DFT results

Task: estimate the DFT (PBE) result for FeAuGa₂ (P4/mmm).
Answer: electronic density of states near the Fermi level (within about 0.2 eV) 0.474 states/eV per atom and average band velocity magnitude at EF 4.109 10⁵ m/s